According to r²SCAN+D3(BJ), As substituting for Se (site 3 of 3) in Ge2SSe3 in Cm (5.56% As) has a total spin magnetic moment of the cell of 1 μB and a maximum site-projected spin moment of 0.440 μB.
At the LDA level, a neutral S vacancy (site 5 of 5) in Hf₂Sn₂S₅Se₃ in P3m1 (48-atom cell) (remark: doubtful: the moment doesn't fit the electron count, so bands are partly filled on this k-mesh) shows a total spin magnetic moment of the cell of 1.27 μB and a maximum site-projected spin moment of 0.177 μB.
According to r²SCAN+SOC, B substituting for P in ScZr₂P in Cmcm (1 in 6) has a N(E) within ~0.4 eV of E_F of 0.800 states/eV per atom.
At the r2SCAN level, Ti substituting for W (site 1 of 4) in Ta₂W₄CN₅ in P3m1 (25% Ti) shows a N(E) within ~0.4 eV of E_F of 0.312 states/eV per atom.
According to HISS, a neutral native Ge interstitial in Sr₂Cu₄GeP₃ in P4̄m2 (40-atom cell) has a N(E) within ~0.4 eV of E_F of 0.212 states/eV per atom.
As measured, CdTe (cubic, F-43m) has an electron affinity of 4.28 eV. At the HISS+SOC level, the (010) surface of CdTe in Pbca (4.6 Å film) shows a conduction band minimum below the vacuum level of 3.12 eV.
According to PBEsol, the (010) surface of Fe2HfSi2 in Pbcm (13.9 Å film) (remark: doubtful) has a surface energy γ of 2.61 J/m^2.
According to rev-vdW-DF2, Ga substituting for Si (site 2 of 2) in MoSi₇C₈ in I4̄m2 (1 in 14) (remark: doubtful: it includes the strain energy of another functional's geometry) has a substitution energy of 0.74 eV.
According to TASK, the (010) surface of P₄N₆O in Pnnm (3.4 Å film) has a computed E_gap of 1.75 eV.
At the rVV10 level, InAlSe3 in R3m (remark: without LO-TO splitting) shows a highest Γ-point phonon frequency of 397 cm-1.
According to SevenNet-0 (machine-learned potential), the (110) surface of Mg2Y2Cu in Ibam (11.5 Å film) has a surface energy γ of 0.58 J/m^2.
According to r²SCAN+rVV10, a neutral Rh-on-Mn antisite defect in Hf₂MnRh in P4/mmm (32-atom cell) has a N(E) within ~0.4 eV of E_F of 0.417 states/eV per atom.
At the r2SCAN level, Y₃Rh₂Ag in P4/mmm shows an average volume per atom of 21.2 Å³ per atom.
According to HSE06, P substituting for O (2-fold site) in wolframite-type InVO4 in P2/c (6.25% P) (remark: doubtful) has a computed widest gap in the density of states around E_F of 1.809 eV.
According to PBEsol, the (100) surface of BaMn₂Ge₂ in I4/mmm (8.1 Å film) has a surface energy γ of 1.00 J/m^2.
According to r2SCAN, N substituting for O (3-fold site) in Mn₅O₈ in R3̄m (1 in 16) has a substitution energy of 2.92 eV.
According to r²SCAN+rVV10+SOC, a neutral Al-on-Rh antisite defect in TiRh₄Zn₂Al in P4/mmm (32-atom cell) has a N(E) within ~0.4 eV of E_F of 0.270 states/eV per atom.
According to r2SCAN, the (100) surface of Cs₂SrPb₂Se₄ in C2/m (8.3 Å film) has a valence band maximum below the vacuum level of 4.55 eV.
At the MS0 level, the (100) surface of Zr₄N₅ in I4/m (7.2 Å film) shows an E_vac − E_F of 1.92 eV.
According to r²SCAN+SOC, Ba₂CuZn₇ in P4̄m2 has a N(E) within ~0.4 eV of E_F of 0.550 states/eV per atom.
At the PBEsol level, Pb3ZnSSe3 in Amm2 shows an average volume per atom of 26.8 Å³ per atom.
At the PBEsol level, Se substituting for O (site 2 of 2) in orthorhombic perovskite scandium aluminate (1 in 24) (remark: doubtful: the cell isn't fully relaxed) shows a substitution energy of 7.39 eV.
According to r2SCAN, a neutral As vacancy in CaCo2As2 in I4/mmm (25-atom cell) has an average nearest-neighbor outward relaxation at the defect site of -0.184 angstrom and a largest displacement of a host atom of 0.201 angstrom.
At the LDA level, Ru₂TaNbC₃ in P1̄ (remark: doubtful: it includes the strain energy of another functional's geometry) shows a ΔH_f of -0.16 eV atom⁻¹.